DFT results

* Al2Mg3P4 (space group C2/c): PET-OMat-S (machine-learned potential) lowest optical phonon frequency at Γ (imaginary shown as negative) 70.51 1/cm
* Ga2Ni3IrCo2 (space group P-4m2): LDA lowest optical phonon frequency at Γ (imaginary shown as negative) 116.3 1/cm
* ordered ZnPbAs0.5PSb0.5 (space group P1): PET-MAD-S 1.6 (machine-learned potential) lowest optical phonon frequency at Γ (imaginary shown as negative) 52.98 1/cm
* ordered BaMg0.75Cd0.25 (space group P4/mmm): PET-OMAD-S (machine-learned potential) lowest optical phonon frequency at Γ (imaginary shown as negative) 36.73 1/cm
* Cu5Ag (space group P-3m1): MACE-MPA-0 (machine-learned potential) lowest optical phonon frequency at Γ (imaginary shown as negative) 47.18 1/cm
* In4Ga2P5As (space group P3m1): GFN1-xTB (tight binding) lowest optical phonon frequency at Γ (imaginary shown as negative) 27.68 1/cm
* Pd3CoY2 (space group R-3m): PBEsol lowest optical phonon frequency at Γ (imaginary shown as negative) 56.52 1/cm
* Ni2PtIr3 (space group P3m1): SevenNet-l3i5 (machine-learned potential) lowest optical phonon frequency at Γ (imaginary shown as negative) 42.76 1/cm
* Au2CoSc3 (space group P4/mmm): MACE-MPA-0 (machine-learned potential) lowest optical phonon frequency at Γ (imaginary shown as negative) 52.06 1/cm
* C15 Mo2Zr: r2SCAN lowest optical phonon frequency at Γ (imaginary shown as negative) 170.9 1/cm
* Nb2NiAl3 (space group R-3m): PBEsol lowest optical phonon frequency at Γ (imaginary shown as negative) 127.8 1/cm
* FeTa7 (space group Im-3m): HSE06 lowest optical phonon frequency at Γ (imaginary shown as negative) 47.79 1/cm
* UNa2S3 (space group C2/m): MACE-MPA-0+D3(BJ) (machine-learned potential) lowest optical phonon frequency at Γ (imaginary shown as negative) 72.62 1/cm
* Zn2BeMgSe4 (space group I-42m): MACE-MPA-0 (machine-learned potential) lowest optical phonon frequency at Γ (imaginary shown as negative) 75.88 1/cm
* TiCr2AlC2 (space group P63/mmc): PET-OMat-S (machine-learned potential) lowest optical phonon frequency at Γ (imaginary shown as negative) 74.22 1/cm
* Zr2Ti3Ge4 (space group P21/c): PET-OMat-S (machine-learned potential) lowest optical phonon frequency at Γ (imaginary shown as negative) 101.1 1/cm
* BaSn3S4 (space group Cmmm): PBEsol lowest optical phonon frequency at Γ (imaginary shown as negative) -129.3 1/cm
* Ta2V2HfCr7Mo4 (space group I-42m): SevenNet-l3i5 (machine-learned potential) lowest optical phonon frequency at Γ (imaginary shown as negative) 87.50 1/cm
* In2Ru8NbSc5 (space group P2/m): MACE-MPA-0 (machine-learned potential) lowest optical phonon frequency at Γ (imaginary shown as negative) 96.92 1/cm
* C28H26Pb2 (space group P-1): rVV10 lowest optical phonon frequency at Γ (imaginary shown as negative) 24.18 1/cm
* 2H-LiTaS2 (space group P63/mmc): SevenNet-0 (machine-learned potential) lowest optical phonon frequency at Γ (imaginary shown as negative) 31.47 1/cm
* orthorhombic SiSe2, ε_biax = -3% in the (001) plane: rev-vdW-DF2 lowest optical phonon frequency at Γ (imaginary shown as negative) 66.43 1/cm
* C6H10O3 (space group P32): r2SCAN+D3(BJ) lowest optical phonon frequency at Γ (imaginary shown as negative) 33.12 1/cm
* ZnRh5Ni4 (space group P4/mmm): MACE-MPA-0 (machine-learned potential) lowest optical phonon frequency at Γ (imaginary shown as negative) 74.14 1/cm
* Cl (space group Cmce), at p = 3 GPa: PET-OMat-S+D3(BJ) (machine-learned potential) lowest optical phonon frequency at Γ (imaginary shown as negative) 57.41 1/cm
* Ga2In2N3As (space group Pm): PBEsol lowest optical phonon frequency at Γ (imaginary shown as negative) 48.77 1/cm
* Hf5FeZn4 (space group P4/mmm): PBEsol lowest optical phonon frequency at Γ (imaginary shown as negative) 39.54 1/cm
* SrB6 (space group Pm-3m), under uniaxial strain of -1.5% in the [110] direction: r2SCAN lowest optical phonon frequency at Γ (imaginary shown as negative) 162.7 1/cm
* RhSrBa2Se6 (space group Fm-3m): PET-OMat-S (machine-learned potential) lowest optical phonon frequency at Γ (imaginary shown as negative) -48.70 1/cm
* NaBrF6 (space group R-3m): AM05 lowest optical phonon frequency at Γ (imaginary shown as negative) -46.88 1/cm
* Mg2SnSiN4 (space group I-4), -3% biaxial strain in the (001) plane: r2SCAN lowest optical phonon frequency at Γ (imaginary shown as negative) 225.5 1/cm, relative permittivity ε_r (electronic contribution, averaged over directions) 4.783, directionally averaged long-wavelength refractive index 2.187, birefringence (n_e − n_o) 0.088
* CrSO6 (space group P4/mmm): CHGNet 0.3.0 (machine-learned potential) lowest optical phonon frequency at Γ (imaginary shown as negative) -597.2 1/cm